With HSE06 hybrid DFT, we obtain for a Ge dangling bond (backed by three Si) with N in place of the Ge near the interface of SiO2 on relaxed Si0.75Ge0.25(001) (0.6 Å from interface 2 on the Si₀.₇₅Ge₀.₂₅ side) (remark: one site in one model; shallow levels aren't counted) a stable charge across the gap of Si0.75Ge0.25 of 0.00 e.